* V5S4 (I4/m), S migration by the vacancy mechanism, path: the easiest: r2SCAN on a learned potential's paths E_mig 2.03 eV